DFT results

* Pd5V2(001) in C2/c, film thickness 3.5 Å: HSE06 hybrid DFT calculated band gap 0.0 eV
* PtAg3 in R-3m, (11-20) surface, 5.6 Å film: DFT (PBEsol) calculated band gap 0.0 eV
* O4PtSn(110) in I41md, film thickness 6.9 Å: HSE06 hybrid DFT calculated band gap 1.6 eV
* Cd3Zn2Se2Te3 in R3m: r2SCAN meta-GGA calculated band gap 0.8 eV
* Br2O2Pb4S in C2/m: HISS calculated band gap 2.7 eV
* Ba5Ag in P4/mmm: BEEF-vdW calculated band gap 0.0 eV
* Li2TeCl6 in P-31m: vdW-DF-cx calculated band gap 2.8 eV
* MoN2Zr in Pnma: r2SCAN meta-GGA calculated band gap 0.0 eV